DFT results

rearranged m-HfO2(001) slab with HF adsorbed on the bare surface at an areal density of 11.4 nm⁻², cell area 1.05 nm² by r²SCAN+rVV10 (remark: a rebuilt layer, which a real surface needn't reach) => shift of the vacuum level from the unmodified surface (against the potential deep in the slab) -1.06 eV